Computed values

With transition-state theory on rev-vdW-DF2//r²SCAN+rVV10, we obtain for the reaction O-[C3H9Si]* + Hf(NEtMe)4 → O-Hf(NEtMe)3* + [C3H9Si]NEtMe (Hf(NEtMe)4 = tetrakis(ethylmethylamido)hafnium) at a full inhibitor layer of (dimethylamino)trimethylsilane (bound by SiMe3(NMe2) + H* → SiC3H9* + C2H7N; 2.8 per nm²), less one molecule per cell, on non-crystalline SiO2 with 4.1 surface OH groups per square nanometer (10 Pa gas pressure, 1.45 nm² cell) (remark: not checked against measurements; one patch of a glass that a learned potential made; other bonds change too; the slab has a lower form; with estimated vibrations) a log10(net TOF / s⁻¹) at 150 °C, without competing reactions of -30.3, a log10(net TOF / s⁻¹) at 250 °C, without competing reactions of -26.0 and a log10(net TOF / s⁻¹) at 350 °C, without competing reactions of -23.1.